Simulation summary

According to DD-r2SCAN, a defect pair of fluorine substituting for oxygen and a vacancy on the oxygen sublattice in monoclinic HfO2 (P2_1/c, #14) (charge-state-specific ground-state geometry) (remark: its two charges lie on unlike sites or axes; not checked against measurements) has a (1+/0) donor level above the valence band of 5.49 eV, a linear pressure coefficient of ε(+1/0) − E_VBM of 10 meV/GPa and a pressure coefficient of EC − ε(+1/0) of -2 meV/GPa.

According to G0W0@r2SCAN + r2SCAN relaxation energies, zirconium substituting for yttrium in trigonal YOF (remark: less sure for a partly filled d or f shell; the carriers may be the host's own; a charge may not be stable; the host's gap may be too narrow; not converged with the cell's size; not checked against measurements) has a (0/1-) acceptor level above the valence band of 6.47 eV and a (1-/2-) double acceptor level above the valence band of 7.00 eV.